First-principles data

Compound	Space group	Method	Result
LiBiS2	P3m1	PBE	D_calc 4.87 g/cm³; decomposition energy (negative if stable) -20 meV/atom; cohesive energy (E_coh) 3.32 eV atom⁻¹
Na2NiFe2O5	P2/m	r2SCAN+U	D_calc 4.76 g/cm³; decomposition energy (negative if stable) 13 meV/atom
HfGeTe	P4/nmm	r2SCAN+rVV10	enthalpy of formation -0.77 eV atom⁻¹
CuHS	P213	r2SCAN	net spin moment 0.00 Bohr magnetons per atom